Simulation summary

1. monolayer α-In<sub>2</sub>Se<sub>3</sub> (tetrahedral side down) atop monolayer α-In<sub>2</sub>Se<sub>3</sub> (tetrahedral side up) in the AcBbA BcCaB arrangement, at 8 GPa vertical pressure, sites listed from the bottom up, capitals for anions: rev-vdW-DF2 with spin-orbit coupling (remark: not checked against measurements; a layer's own planes slip at some shifts, so it may keep its form only by symmetry; the stacking is a saddle in r2SCAN+rVV10 once the layers' own planes may shear) mean electrostatic potential at the upper layer's atoms minus the lower's -1.1 mV